{"compound": "H4Hg2P2BrCl", "space_group": "Pmm2", "method": "HSE06+BSE", "refractive index n at 589 nm with electron-hole interaction": 2.364}
{"compound": "GaAlS2Se", "space_group": "Cmc2_1", "system": "under biaxial strain of +1.6% in the (010) plane", "method": "HSE06+BSE", "refractive index n at 589 nm with electron-hole interaction": 2.710}
{"compound": "C4H4Cl2", "space_group": "P-1", "system": "under an applied pressure of 4.5 GPa", "method": "G0W0+BSE", "refractive index n at 589 nm with electron-hole interaction": 1.958}
{"compound": "calcium orthogermanate", "space_group": "Ama2", "method": "HSE06+BSE", "refractive index n at 589 nm with electron-hole interaction": 1.928}
{"compound": "Pb3As2O8", "space_group": "C2/m", "system": "lattice parameters set to Pb3P2O8 values", "observed": "unstrained Pb3As2O8 (P21/c): refractive index 2.14 (at 589 nm)", "method": "HSE06+BSE", "refractive index n at 589 nm with electron-hole interaction": 2.394}
{"compound": "krypton", "space_group": "Fm-3m", "system": "under an applied pressure of 8 GPa", "observed": "Kr (solid, Fm-3m) at ambient pressure: refractive index 1.367 (at 589 nm, 67 K)", "method": "HSE06+BSE", "refractive index n at 589 nm with electron-hole interaction": 1.761}
{"compound": "anatase-type tin dioxide", "observed": "SnO2 (tetragonal, P42/mnm): refractive index 1.996 (at 589 nm)", "method": "HSE06+BSE", "refractive index n at 589 nm with electron-hole interaction": 2.023}
{"compound": "HfSi5N8", "space_group": "I-4", "system": "+3% biaxial strain in the (001) plane, other dimensions held", "method": "G0W0+BSE", "refractive index n at 589 nm with electron-hole interaction": 2.300}
{"compound": "Cu2ScLuO2Se2", "space_group": "P4mm", "system": "under an applied pressure of 20 GPa", "method": "HSE06+BSE", "refractive index n at 589 nm with electron-hole interaction": 3.006}
{"compound": "ordered Hf0.75Zr0.25O2", "space_group": "Amm2", "method": "G0W0+BSE", "refractive index n at 589 nm with electron-hole interaction": 2.219}
{"compound": "HfGeN2O", "space_group": "Cc", "system": "(001) in-plane biaxial strain of -1.5%, no out-of-plane cell relaxation", "method": "G0W0+BSE", "refractive index n at 589 nm with electron-hole interaction": 2.166}
{"compound": "LiZn2ScO4", "space_group": "I-42m", "method": "G0W0+BSE", "refractive index n at 589 nm with electron-hole interaction": 1.953}